First-principles data

4H-carborundum, oxygen-vacancy pair (O_{C}–V_{Si}), 4H polytype, charge +1, spin 3/2, on the hexagonal site of C and the quasi-cubic site of Si, about Cs symmetry, nucleus: Si with 4 C at 1.84 to 1.89 Å, 1.84 Å from the atom with the most spin, mean of 3 alike / PBEsol on HSE06 geometries (remark: a state with opposed spins is lower; not HSE06's ground state; the isotropic part lacks core polarization) / A_iso(²⁹Si) 8.65 MHz / ²⁹Si anisotropic HFCC A_aniso (A∥ = A_iso + 2A_aniso) 0.03 MHz
diamond cubic Si (Fd-3m), In on Si's site next to a vacancy of Si, charge -1, spin 1, about D3d symmetry, nucleus: Si with 4 Si at 2.35 to 2.36 Å, 3.91 Å from the atom with the most spin, mean of 12 alike / DD-PBE0 on HSE06 geometries (remark: rough, as it's sensitive to the k-mesh; the isotropic part lacks core polarization) / A_iso(²⁹Si) -4.33 MHz / ²⁹Si anisotropic HFCC A_aniso (A∥ = A_iso + 2A_aniso) -1.30 MHz
β-trisilicon tetranitride (P63/m, hexagonal), interstitial carbon atom (C_{i}), charge +1, spin 1/2, about C1 symmetry, nucleus: Si with 4 N at 1.71 to 1.91 Å, 2.76 Å from the atom with the most spin / r²SCAN on HSE06 geometries (remark: the isotropic part lacks core polarization) / A_iso(²⁹Si) -61.1 MHz / ²⁹Si anisotropic HFCC A_aniso (A∥ = A_iso + 2A_aniso) -3.98 MHz
α-quartz silicon dioxide, arsenic-hydrogen pair (As_{Si}–H_{i}), charge +1, spin 1/2, about C1 symmetry, nucleus: Si with 4 O at 1.60 to 1.65 Å, 3.19 Å from the atom with the most spin / HSE06 (remark: this charge is never the stable one; the isotropic part lacks core polarization) / A_iso(²⁹Si) -15.4 MHz / ²⁹Si anisotropic HFCC A_aniso (A∥ = A_iso + 2A_aniso) -1.50 MHz